Computed values

With optB88-vdW//rev-vdW-DF2, we obtain for the reaction Ru(C2H5)Cp(CO)2* → Ru(cyclo[CCHCHCHCH])(C2H5)(CO)2* + H* on Ru(10-15) precovered with 4.1 C2H5 per nm² (slab cell with a surface area of 1.69 nm²) (remark: the same calculation in rev-vdW-DF2 missed its lab check on clean surfaces' barriers; the barrier may be far too high, as the path may not begin at the reactant's lowest pose; it binds differently on the clean surface) an energy of the transition state less that on the clean surface, both relative to the gas of 1.72 eV. With r2SCAN+rVV10//rev-vdW-DF2, we obtain for H2O2* → OOH* + H* on Rh(111) already carrying 9.9 × 10¹⁴ CO/cm² (slab cell with a surface area of 1.01 nm²) (remark: the same calculation in rev-vdW-DF2 missed its lab check on clean surfaces' barriers; the slab's lower magnetic state isn't used; the clean surface's value is doubtful) an energy of the transition state less that on the clean surface, both relative to the gas of 0.44 eV. Calculations on Mo(CH2CHCH2)4* dissociation into Mo(CH2CHCH2)3* and CH2CHCH2* on Mo(110) with 9.1 preadsorbed NH per nm² (slab cell with a surface area of 1.75 nm²) with rev-vdW-DF2 (remark: this method missed its lab check on clean surfaces' barriers; the layer has a lower arrangement that the search missed; it binds differently on the clean surface) yield an energy of the transition state less that on the clean surface, both relative to the gas of 0.97 eV.